Calculated properties

surface reaction RuO3_ads → RuO2_ads + O_ads on Ru(0001) with 9.8 × 10¹⁴ cm⁻² of preadsorbed O, surface cell area 1.02 nm² / rev-vdW-DF2 / length of the breaking Ru-O bond in the transition state 2.22 angstrom / ν_imag of the transition state (magnitude, slab frozen) 219 cm⁻¹ / net atomic Bader charges summed over the adsorbate in the transition state -0.88 e / E_ZPE(TS) − E_ZPE(IS) -0.03 eV